Calculated properties

With DFT (PBEsol), we obtain for a neutral Ni vacancy in Sr2FeNiO6 (Fm-3m) (40-atom cell) (remark: doubtful) a near-EF spin polarization of -18.23 %. With hybrid DFT (HSE06), we obtain for the (110) surface of orthorhombic Ni4CoFe (Pmm2) (t_film = 6.0 Å) (remark: doubtful) a near-EF spin polarization of -25.00 %. With DFT (r2SCAN), we obtain for the (101) surface of tetragonal Al3CuCo2 (P4/mmm) (t_film = 8.1 Å) a near-EF spin polarization of 13.71 % and a highest spin magnetic moment among all atomic sites of 1.575 μB. With DFT (PBEsol), we obtain for Cr at the In position (6-fold site) in trigonal In3Pt2 (P-3m1) (1 in every 18 substituted) a near-EF spin polarization of 18.07 %. With SCAN+rVV10, we obtain for the (110) surface of tetragonal Pt5Fe (P4/mmm) (t_film = 7.7 Å) a near-EF spin polarization of -12.21 % and a highest spin magnetic moment among all atomic sites of 3.446 μB. With hybrid DFT (HSE06), we obtain for Mn at the Sc position (14-fold site) in orthorhombic Sc5Ge3 (Fmmm) (1 in every 20 substituted) a near-EF spin polarization of 32.93 %, a total spin magnetic moment of the cell of 8.125 μB and a highest spin magnetic moment among all atomic sites of 4.399 μB. With hybrid DFT (HSE06), we obtain for the (100) surface of orthorhombic Mn2LaSiN (Cmcm) (t_film = 3.8 Å) (remark: not the ground state; doubtful) a near-EF spin polarization of 7.93 %. With DFT (r2SCAN), we obtain for a neutral Li interstitial in BaAg2IrF8 (P2/m) (36-atom cell) a near-EF spin polarization of -57.83 %, a total spin magnetic moment of the cell of 2 μB and a highest spin magnetic moment among all atomic sites of 0.494 μB. Calculations on Mn substituting for Nb in L12 NbRu3 (Pm-3m) (1 in 8) with hybrid DFT (HSE06) yield a near-EF spin polarization of 0.69 % and a highest spin magnetic moment among all atomic sites of 3.908 μB. Calculations on the (001) surface of tetragonal NiCo2 (I41/amd) (t_film = 10.3 Å) with DFT (r2SCAN) (remark: doubtful) yield a near-EF spin polarization of -58.69 %. Calculations on the (110) surface of tetragonal Al4Cu3Mn (P4/mmm) (t_film = 10.3 Å) with DFT (LDA) yield a near-EF spin polarization of -9.60 % and a highest spin magnetic moment among all atomic sites of 3.693 μB. With DFT (PBEsol), we obtain for Ca at the Ba position (6-fold site) in rhombohedral Cr2Ba3O8 (R-3m) (1 in every 6 substituted) a near-EF spin polarization of 98.04 %, a total spin magnetic moment of the cell of 4 μB and a highest spin magnetic moment among all atomic sites of 0.767 μB. Calculations on a neutral Sn antisite on the Ir site in hexagonal Sn3CoIr2Sc3 (P-62m) (27-site supercell) with rev-vdW-DF2 yield a near-EF spin polarization of -1.13 %, a total spin magnetic moment of the cell of 0.296 μB and a highest spin magnetic moment among all atomic sites of 0.171 μB. With DFT (r2SCAN), we obtain for Co substituting for Pd (next to 8 Pd and 4 Ti) in ScTiPd6 (P4/mmm) (1 in 24) a near-EF spin polarization of -17.95 % and a highest spin magnetic moment among all atomic sites of 2.041 μB. Calculations on the (111) surface of cubic Pd3V (Pm-3m) (t_film = 6.6 Å) with DFT (r2SCAN) yield a near-EF spin polarization of 56.39 % and a highest spin magnetic moment among all atomic sites of 2.236 μB. Calculations on the (110) surface of orthorhombic SnVS4 (Imma) (t_film = 9.8 Å) with TM (remark: doubtful) yield a near-EF spin polarization of 56.40 %. Calculations on Mn2RhAuSb2 (P-4m2) with BEEF-vdW yield a near-EF spin polarization of 31.85 %, a highest spin magnetic moment among all atomic sites of 3.979 μB, a spin-orbit-induced magnetic anisotropy energy (positive for an easy axis) of -0.052 meV/atom, a magneto-crystalline anisotropy energy (MAE) per volume (positive values favour an easy axis) of -0.394 MJ/m³ and a M_orb for the most magnetic atomic species of 0.024 μB. Calculations on a (111) film of Ir3Rh (about 9 Å thick, with Fe for the outermost Rh) with HISS yield a near-EF spin polarization of -5.50 % and a highest spin magnetic moment among all atomic sites of 3.787 μB. With BEEF-vdW, we obtain for the (111) surface of cubic In3Ho (Pm-3m) (t_film = 5.3 Å) a near-EF spin polarization of -69.40 % and a highest spin magnetic moment among all atomic sites of 3.278 μB. Calculations on a (010) film of Pt5Ni (about 12 Å thick, with Cu for the outermost Pt) with hybrid DFT (HSE06) yield a near-EF spin polarization of -1.72 % and a highest spin magnetic moment among all atomic sites of 1.427 μB. With HISS, we obtain for the (11-20) surface of rhombohedral Ga3ZnCo4 (R-3m) (t_film = 4.0 Å) a near-EF spin polarization of 13.46 % and a highest spin magnetic moment among all atomic sites of 1.954 μB. Calculations on trigonal FeOsBaO6 (P312) with DFT (r2SCAN) (remark: doubtful) yield a near-EF spin polarization of -68.99 %. With DFT (r2SCAN), we obtain for the (100) surface of FePt2Ga (I4/mmm) (7.8 Å film) (remark: doubtful) a near-EF spin polarization of -50.59 %. With hybrid DFT (HSE06), we obtain for hexagonal Fe6Ho2BC3 (P-6m2) a near-EF spin polarization of -59.44 % and a highest spin magnetic moment among all atomic sites of 3.715 μB.